Simulation summary

Compound & Case & Functional & Remark & Result \\
\hline
reduced-density amorphous InGaZnO$_{4}$ (ρ = 4.75 g cm⁻³) & O atom (bonded to 1 In, 1 Ga and 1 Zn; 3.67 Å from the defect) at interstitial H (charge -1; as H on metal; nearest metals Ga at 1.5 Å, Ga at 3.6 Å, Ga at 3.6 Å and Zn at 3.9 Å) & HSE06 on r2SCAN geometries & such values missed their lab check; a learned potential made the glass; usually not the lowest form at this charge & ¹⁷O quadrupole coupling C_Q (eQV_zz/h) 3.62 MHz \\
methylated amorphous SiO$_{2}$ with 2.8 × 10¹⁴ Si-CH$_{3}$/cm² and 1.4 × 10¹⁴ OH/cm² (SiOCH model) & reaction tBuCOOH → O2CtBu* + H* (by O-H scission, opening one of the surface's Si-O bonds; tBuCOOH = pivalic acid), A = 1.45 nm², P = 10 Pa & transition-state theory on rev-vdW-DF2//r2SCAN+rVV10 & this method missed its lab check on sticking probabilities; one patch of a glass that a learned potential made; the product can fall back, so it assumes a further step that takes 1 s; the slab may have a lower form; with estimated vibrations & log10 of the net rate per site in s⁻¹ at 150 °C, for this reaction in the absence of competing ones -6.6; log10 of the net rate per site in s⁻¹ at 250 °C, for this reaction in the absence of competing ones -8.1; log10 of the net rate per site in s⁻¹ at 350 °C, for this reaction in the absence of competing ones -9.1; log10 of the net rate per site in s⁻¹ at 450 °C, for this reaction in the absence of competing ones -9.8 \\